InSe in P63/mmc by LDA (remark: doubtful: it includes the strain energy of another functional's geometry) -> formation enthalpy -0.41 eV per atom [experiment: InSe (phase not stated): formation enthalpy -120 kJ/mol]
orthorhombic ordered In0.25Ga0.75As in Amm2 by SevenNet-0 (machine-learned potential) -> formation enthalpy -0.30 eV per atom